When a (001) slab of Ca2MgO3 (calcium magnesium oxide) in Immm (t_film = 19.5 Å) is calculated with hybrid DFT (HSE06), the VBM depth below vacuum is 4.10 eV.

When NbNi2Al5 intermetallic in I4/mmm is calculated with DFT-PBEsol, the minimum optical phonon frequency ω_min at the Γ point (imaginary modes negative) is 148.7 1/cm.

We ran optB88-vdW on neutral interstitial Mg (Mg_{i}) in Mg2Pb5Se7 (magnesium lead selenide) in P-1 (28 atoms per supercell) and found that its calculated occupied-unoccupied gap is 0.000 eV.

When In2Al3P2As3 in Imm2 is calculated with hybrid DFT (HSE06), the calculated smallest valence-to-conduction band gap at the same k-point is 1.821 eV.

When a (100) slab of YPd2Sn2 intermetallic in P4/nmm (t_film = 6.6 Å) is calculated with DFT-PBEsol, the surface energy γ is 1.12 J m⁻².

When the (11-20) surface of CePdP in P63/mmc (4.1 Å film) is calculated with DFT (r2SCAN), the conduction band minimum below the vacuum level is 3.43 eV.

We ran SevenNet-l3i5 (machine-learned potential) on MnFe6Al5 intermetallic in Cmmm and found that its formation enthalpy is -0.32 eV per atom.

When Mg2Ga2S5 (magnesium gallium sulfide) in P-3m1 is calculated with HSE06+D3(BJ), the calculated widest gap in the density of states around EF is 2.426 eV and the calculated occupied-unoccupied gap is 2.426 eV.